## InGaZnO4 [P2/m], W on In's site next to a vacancy of Ga, Ga and Zn ordered in rows, charge +2, spin 1, on the In site with 6 O at a mean 2.19 Å, about C1 symmetry, nucleus: Zn with 4 O at 1.92 to 2.00 Å, 4.09 Å from the atom with the most spin
r2SCAN on HSE06 geometries results
remark: the sign means little, as η is near 1
⁶⁷Zn quadrupolar coupling constant C_Q: -13.1 MHz

## wurtzite ZnO [P63mc], Fe on Zn's site, charge +1, spin 5/2, about C3v symmetry, nucleus: Zn with 4 O at 1.95 to 2.04 Å, 3.24 Å from the atom with the most spin, mean of 3 alike
PBEsol on HSE06 geometries results
⁶⁷Zn quadrupolar coupling constant C_Q: 14.0 MHz
local spin population from Voronoi analysis: 0.010 electrons

## diamond cubic elemental silicon [Fd3̄m], (B_{Si}–Zn_{Si}) defect complex, charge 0, spin 1/2, about Cs symmetry, nucleus: Zn with 3 Si at 2.34 to 2.42 Å, part of the defect, 2.42 Å from the atom with the most spin
r2SCAN on HSE06 geometries results
remark: the ground state is unsure; probably depends on the cell's size
⁶⁷Zn quadrupolar coupling constant C_Q: 51.4 MHz
local spin population from Voronoi analysis: 0.095 electrons

## β-trisilicon tetranitride [P6₃/m], point defect Zn_{Si}, charge 0, spin 1, about Cs symmetry, nucleus: Zn with 4 N at 1.89 to 1.99 Å, part of the defect, 1.95 Å from the atom with the most spin
HSE results
remark: the sign means little, as η is near 1
⁶⁷Zn quadrupolar coupling constant C_Q: 19.1 MHz
quadrupole asymmetry parameter: 0.97

## monoclinic gallium sesquioxide, point defect Zn_{Ga}, charge +1, spin 1, on the Ga site with 4 O at a mean 1.84 Å, about Cs symmetry, nucleus: Zn with 4 O at 1.85 to 2.01 Å, part of the defect, 2.01 Å from the atom with the most spin
HSE results
⁶⁷Zn quadrupolar coupling constant C_Q: -32.7 MHz
quadrupole asymmetry parameter: 0.35
local spin population from Voronoi analysis: 0.006 electrons
l = 0 projected spin population in the atom's PAW sphere: -0.006 electrons
atomic p spin population ρ_p (PAW sphere): -0.010 electrons
d-orbital spin population in the atom's PAW sphere: 0.021 electrons